LDA gives tetragonal copper aluminum oxide (CuAlO2) (P4mm, No. 99) a N(E) within ~0.2 eV of EF of 0.282 states/eV per atom and an average Fermi velocity of 1.694 10⁵ m/s.
r2SCAN+D3(BJ) predicts that tetragonal CuSn5O6 (P4mm, No. 99) has a N(E) within ~0.4 eV of EF of 0.126 states/eV per atom.
PET-MAD-S 1.6 (machine-learned potential) gives orthorhombic CuGe2N3 (Cmc2_1, No. 36) (-2.4% (001) biaxial strain) an atomic volume of 10.8 Å^3/atom.
rev-vdW-DF2 gives trigonal ScGe2SbTe5 (P3m1, No. 156) (-0.8% axial strain in the [1-100] direction) a strain energy of 0.388 meV/atom and a σ_uniaxial (tensile > 0) of -0.510 GPa.